First-principles data

t-phase Hf0.5Zr0.5O2 (space group P42/nmc) with 3.12 cation% Sr and 6.25 cation% Ta (zero external stress, random alloy modelled by one Zr15Hf14Ta2SrO64 SQS) was studied in r2SCAN+rVV10 (remark: not checked against measurements; the tetragonal cell is distorted, and is tetragonal only on average), where its bulk modulus (Voigt–Reuss–Hill average) equals 225 GPa and its G_H equals 74 GPa. Within r2SCAN+rVV10, the ligand transfer F* + Si(CH3)3(NMe2) → NMe2* + SiF(CH3)3, which hands NMe2 to a top Hf atom (originally bonded to 6 F) on HfF4 in amorphous form (1.39 nm² supercell) (remark: one site of one small amorphous model) is found to have a new N–Hf bond length in the product of 1.98 Å. Within r2SCAN+rVV10, wurtzite-type Al0.67Sc0.33N with magnesium substituted on 4.17% and titanium on 4.17% of the cation sites (stress-free, one Al28Sc16Ti2Mg2N48 SQS, homogeneous ferroelectric reversal along the path through the layered-hexagonal nonpolar reference) is found to have an average relative displacement of anions and cations on polarization reversal of 1.018 Å and a mean effective charge of an anion over its switching displacement of -3.05 e. Li on Ga's site next to Mn on Ga's site in wurtzite GaN in P63mc (charge +1, spin 1/2, about Cs symmetry, nucleus: Ga with 4 N at 1.93 to 2.02 Å, 3.2 Å from the atom with the most spin, mean of 2 alike) was studied in HSE06 (remark: the ground state is unsure; may not be the lowest state of this charge; may be spin-contaminated; the isotropic part lacks core polarization), where its ⁶⁹Ga A-tensor eigenvalue of least magnitude equals 48.9 MHz, its ⁶⁹Ga principal hyperfine coupling constant (second largest in magnitude) equals 49.6 MHz and its principal value of A(⁶⁹Ga) with the greatest magnitude equals 60.9 MHz. Within DD-RSH-CAM, bismuth incorporated on the aluminum sublattice in InAl3P4 in P-43m, no. 215 (ordered alloy) is found to have a zero-phonon line for hole capture in charge state 0 of 1.28 eV, a reorganisation energy λ for hole capture by a centre of charge 0 of 0.17 eV, an average phonon energy for hole capture in charge state 0 of 39 meV, a lower limit of the Huang-Rhys parameter for hole capture at q = 0 of 4.3, a classical barrier ΔE_b for non-radiative hole capture in the 0 charge state of 1.82 eV and a photoluminescence peak energy for radiative recombination of a valence-band hole with the defect in charge state 0 of 1.11 eV. 5-atom In cluster on the Ir(111) surface (most favorable adsorption geometry found, cluster unreacted with the surface) was studied in PBEsol (remark: the same calculation in r2SCAN+rVV10 missed its lab check; a larger cell may hold a lower, longer shape), where its detachment energy of one atom to an isolated adatom equals 0.09 eV. the reaction CH2CHCH2* → CH2CCH2* + H* on Si-terminated NiSi2(111) precovered with 15.6 Ni per nm² (1.15 nm² cell) was studied in harmonic transition-state theory on rev-vdW-DF2 (remark: this method missed its lab check on clean surfaces' barriers), where its lg(k_fwd/s⁻¹) at 200 °C equals 3.2, its lg(k_fwd/s⁻¹) at 300 °C equals 4.9, its lg(k_fwd/s⁻¹) at 400 °C equals 6.1 and its base-10 logarithm of the per-site reverse rate constant in s⁻¹ at 300 °C and unit coverages equals 11.7. The band of the scissor of AsH2 bonded to Si (one mode per cell) at the reacting site after the step AsH3(g) → AsH2* + H* (at two bonded surface atoms (bare Si and bare Si)) on otherwise H-covered Si(110) (1.3 nm² cell) was studied in r2SCAN+rVV10 (remark: not checked against measurements; the product may have lower forms), where its infrared intensity per cell for polarization perpendicular to the surface equals 0.1 km/mol.